Simulation summary

MnAl12 [Im-3], Au substituting for Al, 2.08% Au | r2SCAN | lattice parameter a 7.419 Å | mean dopant-site bond length (CN = 11) 2.774 Å | relative change in volume per atom 0.218 %
RuCaBa2O6 [I4/m], neutral Ba vacancy defect, 30-atom cell | PBEsol (remark: not the ground state) | avg. 1NN radial relaxation around the defect (+ outward, − inward) 0.066 Å | largest displacement of a host atom 0.216 Å
lead dioxide [C2/m], (001) slab, 8.4 Å film | optB86b-vdW | ionisation energy 7.71 eV
wurtzite BP [P63mc], Cr substituting for B, 1 in 36 | r2SCAN+rVV10 | total spin magnetic moment of the cell 3 μ_B | maximum atom-resolved spin moment 2.448 μ_B
Ga4BAs3Sb2 [R3m] | PBEsol | ΔHf -0.07 eV atom⁻¹
ordered FeGa0.2Al0.8 [P4/mmm] | PBEsol | DOS near EF (about ±0.2 eV) 1.067 states/eV per atom | near-EF spin polarization -72.27 % | maximum atom-resolved spin moment 0.806 μ_B
D019 Ir3W, substitutional Sb on the W site, 16.7% Sb | optB86b-vdW | DOS near EF (about ±0.4 eV) 0.558 states/eV per atom
Ge2Te3, substitutional Al on the Ge site (4-fold site) in a sheet, 6.25% Al | r2SCAN | thickness d from the bottommost to the topmost atom 3.791 Å | mean dopant-site bond length (CN = 4) 2.561 Å | per-atom area change ΔA/A0 -0.281 %
double perovskite WFeLaNaO6, substitutional Lu on the La site, 1 in 4 | PBEsol | DOS near EF (about ±0.4 eV) 0.265 states/eV per atom | near-EF spin polarization -99.63 % | total spin magnetic moment of the cell 16 μ_B | maximum atom-resolved spin moment 3.473 μ_B
PtTi2 [I4/mmm], neutral N at an interstitial site, 27-atom cell, from the pure elements | PBEsol (remark: doubtful) | formation energy -2.07 eV
Rh5Ge2Si [Pbam], (100) surface, 5.4 Å film | rev-vdW-DF2 (remark: doubtful: it includes the strain energy of another functional's geometry) | surface energy 1.82 J/m²
Zr3Lu4O12 [P-1], substitutional vanadium on the Zr site (site 2 of 2), 1 in 6 | r2SCAN | ΔE_sub 3.93 eV